Simulation summary

formula, space group, theory, result
La2MoO6, I41/acd, DFT-r2SCAN, electron density-of-states effective mass 4.6 mₑ; conduction band effective density of states N_c at room temperature 2.5e+20 cm^-3; energy separation to the next conduction band 0.00 eV; effective mass (holes) 2.8 mₑ; effective hole mass for density of states calculations 8.8 mₑ; valence-band effective DOS at room temperature 6.6e+20 cm^-3
KInAl2Cl8, R-3, r2SCAN+rVV10, electron density-of-states effective mass 0.78 mₑ; conduction band effective density of states N_c at room temperature 1.7e+19 cm^-3; energy separation to the next conduction band 0.68 eV; effective mass (holes) 11 mₑ; effective hole mass for density of states calculations 16 mₑ; valence-band effective DOS at room temperature 1.6e+21 cm^-3
BaSr2PbS4, Imma, r2SCAN+rVV10, electron density-of-states effective mass 0.58 mₑ; conduction band effective density of states N_c at room temperature 1.1e+19 cm^-3; energy separation to the next conduction band 0.08 eV; effective mass (holes) 1.1 mₑ; effective hole mass for density of states calculations 2.3 mₑ; valence-band effective DOS at room temperature 8.7e+19 cm^-3
Cs2NaCmI6, Fm-3m, r2SCAN+rVV10, electron density-of-states effective mass 17 mₑ; conduction band effective density of states N_c at room temperature 1.7e+21 cm^-3; energy separation to the next conduction band of the same spin 0.09 eV; energy separation to the opposite-spin conduction band minimum 0.72 eV; effective mass (holes) 1.4 mₑ; effective hole mass for density of states calculations 5.3 mₑ
zircon-type PrCrO4, -, r2SCAN+U, electron density-of-states effective mass 10 mₑ; conduction band effective density of states N_c at room temperature 8e+20 cm^-3; energy separation to the next conduction band of the same spin 0.80 eV; effective mass (holes) 5.0 mₑ; effective hole mass for density of states calculations 4.4 mₑ; valence-band effective DOS at room temperature 2.3e+20 cm^-3
NaGa(SeO3)2, Pnma, DFT-r2SCAN, electron density-of-states effective mass 0.78 mₑ; conduction band effective density of states N_c at room temperature 1.7e+19 cm^-3; energy separation to the next conduction band 0.11 eV; effective mass (holes) 2.4 mₑ; effective hole mass for density of states calculations 4.9 mₑ; valence-band effective DOS at room temperature 2.7e+20 cm^-3
La2HBr3, C2/m, r2SCAN+rVV10, electron density-of-states effective mass 1.6 mₑ; conduction band effective density of states N_c at room temperature 5.2e+19 cm^-3; energy separation to the next conduction band of the same spin 0.02 eV; effective mass (holes) 2.0 mₑ; effective hole mass for density of states calculations 2.8 mₑ; valence-band effective DOS at room temperature 1.2e+20 cm^-3
LiZrNiGa, F-43m, DFT-r2SCAN, electron density-of-states effective mass 5.0 mₑ; conduction band effective density of states N_c at room temperature 2.8e+20 cm^-3; energy separation to the next conduction band 1.42 eV; effective mass (holes) 1.1 mₑ; effective hole mass for density of states calculations 7.4 mₑ; valence-band effective DOS at room temperature 5.1e+20 cm^-3
Li3Mg2ReO6, C2/m, DFT-r2SCAN, electron density-of-states effective mass 10 mₑ; conduction band effective density of states N_c at room temperature 8.2e+20 cm^-3; energy separation to the next conduction band of the same spin 0.66 eV; effective mass (holes) 16 mₑ; effective hole mass for density of states calculations 20 mₑ; valence-band effective DOS at room temperature 2.2e+21 cm^-3
Sr3TeO6, R-3, DFT-r2SCAN, electron density-of-states effective mass 0.46 mₑ; conduction band effective density of states N_c at room temperature 7.9e+18 cm^-3; energy separation to the next conduction band 1.80 eV; effective mass (holes) 2.8 mₑ; effective hole mass for density of states calculations 5.8 mₑ; valence-band effective DOS at room temperature 3.5e+20 cm^-3
Cs2B12Cl12, R-3, DFT-r2SCAN, electron density-of-states effective mass 1.0 mₑ; conduction band effective density of states N_c at room temperature 2.6e+19 cm^-3; energy separation to the next conduction band 0.36 eV; effective mass (holes) 49 mₑ; effective hole mass for density of states calculations 11 mₑ; valence-band effective DOS at room temperature 9.3e+20 cm^-3
CsCo2ScCl8, C2/m, r2SCAN+U+rVV10, electron density-of-states effective mass 12 mₑ; conduction band effective density of states N_c at room temperature 1e+21 cm^-3; energy separation to the next conduction band of the same spin 0.05 eV; effective mass (holes) 9.9 mₑ; effective hole mass for density of states calculations 12 mₑ; valence-band effective DOS at room temperature 1e+21 cm^-3
AgZnCoF6, Cc, r2SCAN+U, electron density-of-states effective mass 14 mₑ; conduction band effective density of states N_c at room temperature 1.3e+21 cm^-3; energy separation to the next conduction band of the same spin 0.00 eV; effective mass (holes) 6.0 mₑ; effective hole mass for density of states calculations 9.1 mₑ; valence-band effective DOS at room temperature 6.9e+20 cm^-3
K3VSi2O7, Cmcm, r2SCAN+U, electron density-of-states effective mass 7.7 mₑ; conduction band effective density of states N_c at room temperature 5.4e+20 cm^-3; energy separation to the next conduction band of the same spin 0.00 eV; effective mass (holes) 9.1 mₑ; effective hole mass for density of states calculations 6.7 mₑ; valence-band effective DOS at room temperature 4.3e+20 cm^-3
Sr3ZnAl4O10, Pca21, DFT-r2SCAN, electron density-of-states effective mass 0.43 mₑ; conduction band effective density of states N_c at room temperature 7.1e+18 cm^-3; energy separation to the next conduction band 0.51 eV; effective mass (holes) 10 mₑ; effective hole mass for density of states calculations 11 mₑ; valence-band effective DOS at room temperature 9.3e+20 cm^-3
LiBC2O4F2·2H2O, P21/c, r2SCAN+rVV10, electron density-of-states effective mass 7.5 mₑ; conduction band effective density of states N_c at room temperature 5.2e+20 cm^-3; energy separation to the next conduction band 0.00 eV; effective mass (holes) 18 mₑ; effective hole mass for density of states calculations 12 mₑ; valence-band effective DOS at room temperature 9.9e+20 cm^-3